PbMg(TeO3)2 (space group P-3m1) was studied in r2SCAN, where its theoretical density equals 5.06 g/cm3 and its cohesive energy equals 3.98 eV atom⁻¹.

Na2HF (space group Pnma) was studied in PBE, where its ΔEf equals -1.42 eV atom⁻¹.

EuGaSi (space group P63/mmc) was studied in r2SCAN, where its magnetic moment equals 0.00 μ_B/atom.

TaVBe4 (space group P-6m2) was studied in r2SCAN, where its highest magnetic moment on any atom equals 1.07 Bohr magnetons, its magnetisation μ0M equals 0.00 T, its absolute spin polarisation at the Fermi level equals 0.0 % and its lowest energy among non-FM spin configurations, referenced to FM equals -2 meV per magnetic atom.

BaCaCo2O5 (space group P4/nbm) was studied in r2SCAN+U+rVV10 fit to orders, Monte Carlo, where its T_N (fit to magnetic configurations) equals 523 K.

LiCrMnGe (space group F-43m) was studied in r2SCAN, where its highest magnetic moment on any atom equals 3.49 Bohr magnetons, its magnetisation μ0M equals 0.03 T and its absolute spin polarisation at the Fermi level equals 68 %.

Within r2SCAN+rVV10, NaY2I6 (space group P312) is found to have a ΔEf of -1.50 eV atom⁻¹.

MnO(OH) (space group Pnma) was studied in r2SCAN, where its magnetic moment equals 0.00 μ_B/atom.